crystal	case	functional	remark	quadrupole coupling C_Q of ¹⁷O [MHz]
amorphous phase of In-Ga-Zn-O with 2:3:1 cation stoichiometry	O atom (bonded to 1 In and 2 Ga; 3.31 Å from the defect) at an O vacancy holding one H (charge -1; as H on metal; the missing O was bonded to 2 In, 1 Ga and 1 Zn; nearest metals In at 1.7 Å, Zn at 2.2 Å, Ga at 2.3 Å, In at 3.1 Å and Ga at 3.4 Å)	LAK on r2SCAN geometries	such values missed their lab check; a learned potential made the glass; it may ionize in a larger cell; metals trap two of the electrons, and in HSE06 such forms are almost never as stable as charge +1	5.39